First-principles data

PBEsol run on coincidence interface of B20 CoSi(001) with TiN(001), domain-matched at 4:9 surface unit cells, 0° twist, TiN carrying strains of -2.4% and -2.4% (remark: not checked against measurements; an idealized interface; the interface was relaxed in a higher electronic state; its electronic or magnetic state is unsure) finished: W_sep for cleavage within the CoSi, interfacial CoSi layer left on the interface = 3.21 J m-2
PBEsol run on coincidence interface of B20 CoSi(001) with Ti(0001), domain matching at 6:15 surface unit cells, 0° twist, Ti carrying strains of 3.4% and -0.5% (remark: not checked against measurements; an idealized interface; the partner is strained, as a thick film wouldn't be; the partner has distorted; the interface was relaxed in a higher electronic state; its electronic or magnetic state is unsure) finished: W_sep for cleavage within the CoSi, interfacial CoSi layer left on the interface = 3.96 J m-2